Calculated properties

compound	space group	case	functional	theoretical largest gap near E<sub>F</sub> [eV]	theoretical E<sub>LUMO</sub> − E<sub>HOMO</sub> [eV]
AgNCO	P21/m	neutral O vacancy, 32-atom cell	GW (G₀W₀@r²SCAN)	3.991	3.991